* O-vacancy defect near the interface of an amorphous La$_2$O$_3$ film on amorphous SiO$_2$, 2.4 Å into the amorphous La2O3 from interface 1, at a site bonded to 3 La: TASK (remark: one site in one model; the glass itself may hold the carrier; the same calculation in HSE06 missed its lab check) E$_t$ − E$_v$ (0/-1), a-La$_2$O$_3$ 3.92 eV
* an O vacancy with added H near the interface of amorphous La2O3 on amorphous HfO2, 0.5 Å into the amorphous HfO2 from interface 1: HSE06 (remark: one site in one model; a metastable level; the passivant doesn't stay bonded at the defect; includes a wider rearrangement of the stack; this method missed its lab check) E$_t$ − E$_v$ (+2/+1), a-La$_2$O$_3$ 1.52 eV